Simulation summary

[r²SCAN+rVV10] a-SiO₂ carrying 1.4 free OH nm⁻², top Si atom (originally bonded to 4 O) carrying 1 OiPr (the surface has 1 H on its O atoms), 1.45 nm² slab cell (remark: a state may be metastable; another Si also takes a fifth neighbour, which the equation doesn't show; one patch of a glass that a learned potential made; the site is in a strained three-membered ring; the surface is metastable, as it has a lower form): Bader charge q of the silicon atom = 3.33 e, outward displacement of the Si atom = -0.32 Å